We ran transition-state theory on r2SCAN+rVV10 on the reaction Si-H + HCl → Si-Cl + H2 of one molecule with one Si-H bond in amorphous silicon nitride with excess silicon and 13 at.% incorporated H (SiN:H, simulated as Si52N56H16) (at one 1.5 Å bond picked for a low transition state and for a low product, with the attacked Si bonded to 1 H, 2 N and 1 Si, and the leaving H to 1 Si) (remark: not checked against measurements; the glass is a bond-switching model; no tunnelling or back reaction) and found that its log10 of the frequency factor in s⁻¹ at 25 °C, zero-point term included is 13.5, its log10 of the first-order rate constant in s⁻¹ at 400 °C for a molecule adjacent to the bond is 9.3, its log₁₀ of the pseudo-first-order rate constant per bond in s⁻¹, in equilibrium with gas at 1 bar and 400 °C is 4.9, its log10 of the frequency factor in s⁻¹ at 400 °C, zero-point term included is 13.5, its log10 of the first-order rate constant in s⁻¹ at 900 °C for a molecule adjacent to the bond is 11.2 and its log₁₀ of the pseudo-first-order rate constant per bond in s⁻¹, in equilibrium with gas at 1 bar and 900 °C is 5.8. When an O atom (neighbours In at 2.09 Å (which has 5 O), In at 2.12 Å (5 O), In at 2.13 Å (6 O)) in amorphous indium-zinc oxide (2:1 In:Zn) (undefected host, quenched structure no. 1, broadening width 1 eV, energies corrected to reproduce the experimental peak in ZnO) is calculated with r2SCAN with half a core hole (remark: such values missed their lab check; a learned potential made the glass), the oxygen K-edge XAS onset (0.25 Mb cross-section threshold) is 530.89 eV, the O K-edge XAS centroid (528–548 eV) is 538.25 eV, the position of the 1st of 2 absorption peaks at the O K edge is 532.9 eV and the O K-edge absorption peak energy (2nd of 2 peaks) is 538.4 eV.